Computed values

Compound	Case	Functional	Remark	Result
In-Ga-Zn oxide (amorphous, 2:1:2 metal atomic ratio)	In atom (bonded to 5 O at 2.05 to 2.33 Å), pristine structure from quench run 3	r2SCAN	such values missed their lab check, which had only other elements; a learned potential made the glass	quadrupole coupling C_Q of ¹¹⁵In -290 MHz; field-gradient asymmetry η 0.34
GaEt3 adsorbed on bare amorphous InGaZnO4	molecular adsorbate, areal density 0.86 nm⁻²	HSE06-D3//r²SCAN+rVV10	not checked against measurements; partly dissociated, with a bond stretched by over 18%; one small patch, and a learned potential made the glass; at best metastable, as a reacted form is lower in r2SCAN+rVV10	adsorption energy (negative if bound) -2.02 eV